Formula & Symmetry & Case & Functional & Remark & Result \\
\hline
HfVSe$_4$ & Pc, no. 7 & (001)-plane biaxial strain: -0.75% & DFT (PBEsol) & - & magnetic moment 0.17 Bohr magnetons per atom \\
InTi$_2$N & P6$_3$/mmc, no. 194 & - & DFT (PBE) & - & cell volume per atom 14.5 Å3/atom \\
ordered HgSe$_{0.2}$Te$_{0.8}$ & R3m, no. 160 & - & PBE+D3 & - & cell volume per atom 34.1 Å3/atom \\
Li$_8$TiO$_6$ & R-3, no. 148 & - & DFT (PBE) & doubtful & effective mass of electrons 3.93 m_0 \\